Computed values

We ran rev-vdW-DF2 on the reaction Rh(MeCp)* + O* → Rh* + cyclo[C(CH3)(O)CHCHCHCH]* on Rh(211) (remark: the saddle is only one stage's, and another may be higher; a much lower path may exist; DFT didn't follow the whole path) and found that its transition-state Rh–C bond length for the bond being broken is 2.15 angstrom, its d(C–O) at the transition state for the incipient bond is 2.04 angstrom, its magnitude of the imaginary vibrational wavenumber at the saddle point, slab kept rigid is 439 1/cm, its q_Bader(ads) at the TS is -0.34 e and its ZPVE correction to the forward barrier height is -0.02 eV.